Calculated properties

OFR2 gives Cd2InN (R-3m) a formation energy per atom of 0.29 eV/atom.
OFR2 gives orthorhombic Sc4GaAs5 (No. 44) a formation energy per atom of -0.81 eV/atom.
hybrid DFT (HSE06) predicts that Fe2O5 (C2/m) (remark: not the ground state; doubtful) has a formation energy per atom of -0.58 eV/atom.
HSE06+D3(BJ) predicts that trigonal Y3BiSe4F4 (No. 156) has a formation energy per atom of -2.71 eV/atom.
MS1 predicts that orthorhombic ZrCuGaAl (No. 47) (remark: doubtful: it includes the strain energy of another functional's geometry) has a formation energy per atom of -0.49 eV/atom.
DFT (LDA) gives tetragonal AgAl4Si (No. 141) (remark: doubtful: it includes the strain energy of another functional's geometry) a formation energy per atom of 0.01 eV/atom.
hybrid DFT (HSE06) predicts that cubic MgTi3N (No. 221) (remark: doubtful: it includes the strain energy of another functional's geometry) has a formation energy per atom of -0.73 eV/atom.
N12 gives orthorhombic PdP2O6 (No. 53) a formation energy per atom of -1.78 eV/atom.